ZnInGaO4 (R3m), Cr on Zn's site, ordered model, charge +2, 2 unpaired electrons by HSE (remark: its small supercell probably lowers the symmetry) → radial distance R of the 3 nearest O atoms from Cr 1.79 Å, spring constant along the Cr–O axis for each of the 3 nearest O atoms 15.2 eV/Å², 4th shortest Cr–O interatomic distance 1.88 Å, spring constant along the line from chromium to the 4th closest oxygen atom 6.3 eV/Å², 5th shortest Cr–O interatomic distance 2.20 Å, spring constant along the line from chromium to the 5th closest oxygen atom -1.6 eV/Å²